{"formula": "Cs3SO4H", "sg": "P-43m", "xc": "HSE06+BSE", "refractive index at 589 nm including excitonic effects": 1.814}
{"formula": "Heusler Co₂GaTa", "case": "(001) in-plane biaxial strain of -1.2%", "xc": "PBEsol+SOC", "magnetic moment per atom [μB per atom]": 0.47}
{"formula": "Cd₃Hg₃S₂Se₄", "sg": "P3m1, no. 156", "xc": "DFT (PBEsol)", "C44 [GPa]": 12.49, "polycrystalline Poisson's ratio ν (Hill average)": 0.375, "polycrystalline longitudinal elastic wave velocity vl [km/s]": 3.313, "transverse wave speed cT in a polycrystalline solid [km/s]": 1.481, "elastic-constant Debye temperature TD [K]": 165.1}
{"formula": "Al₃Bi₃GaP", "sg": "Cm, no. 8", "xc": "HSE06 hybrid DFT", "cell volume per atom [Å³ per atom]": 28.7}